First-principles data

r²SCAN+rVV10 gives an O atom (bonded to H and O, and to Hf of the surface; donating an H bond to F, donating an H bond to O; one of 2 alike) of intact adsorbed H2O2 on fluorinated monoclinic HfO2(001), with 7.6 bridging F per nm² (coverage 0.95 per nm²) (remark: one of several forms of this termination; the surface is metastable, as it has a lower form) a bond distance R(O–H) of 0.98 angstrom, a d(O–O) of 1.45 angstrom, a length of the O-Hf bond to the substrate of 2.65 angstrom, a d(H···O) of the donated H-bond of 2.23 angstrom, a d(H···F) of the donated H-bond of 2.05 angstrom and a vertical distance above the highest heavy atom of the adsorbate-free surface of 0.8 angstrom.